Simulation summary

compound & space group & case & theory & remark & result \\
\hline
C1 Mo1 & P-6m2, hexagonal & dissolved Ag, rich limits set by the pure elements or spontaneous vacancies, ignoring other compounds & r²SCAN & this method missed its lab check & Q (V_Mo mechanism, equilibrium, Mo-rich, from the most stable site) 8.43 eV; equilibrium activation energy for diffusion by the Mo vacancy mechanism, relative to its most stable site (C-rich limit) 8.00 eV \\
Mo1 P1 & P-6m2, hexagonal & dissolved Si, rich limits set by the pure elements or spontaneous vacancies, ignoring other compounds & RPBE on r2SCAN geometries & the same calculation in r2SCAN missed its lab check; this route is in doubt & Q (V_Mo mechanism, equilibrium, Mo-rich, from the most stable site) 9.24 eV; equilibrium activation energy for diffusion by the Mo vacancy mechanism, relative to its most stable site (P-rich limit) 5.48 eV \\
C1 Mo2 & Pbcn, orthorhombic & dissolved Y, rich limits set by the pure elements or spontaneous vacancies, ignoring other compounds & PBEsol on r2SCAN geometries & the same calculation in r2SCAN missed its lab check & Q (V_Mo mechanism, equilibrium, Mo-rich, from the most stable site) 5.45 eV; equilibrium activation energy for diffusion by the Mo vacancy mechanism, relative to its most stable site (C-rich limit) 5.14 eV \\
Mo1 N1 & Pnma, orthorhombic & dissolved Ge, rich limits set by the pure elements or spontaneous vacancies, ignoring other compounds & optB86b-vdW on r2SCAN geometries & the same calculation in r2SCAN missed its lab check; the perfect host can distort, which makes this less sure; this route is in doubt & Q (V_Mo mechanism, equilibrium, Mo-rich, from the most stable site) 3.17 eV; equilibrium activation energy for diffusion by the Mo vacancy mechanism, relative to its most stable site (N-rich limit) 2.09 eV \\
Mo3 Si1 & Pm-3n, cubic & dissolved Ir, rich limits set by the pure elements or spontaneous vacancies, ignoring other compounds & r²SCAN & this method missed its lab check; this route is in doubt & Q (V_Mo mechanism, equilibrium, Mo-rich, from the most stable site) 5.46 eV; equilibrium activation energy for diffusion by the Mo vacancy mechanism, relative to its most stable site (Si-rich limit) 3.95 eV \\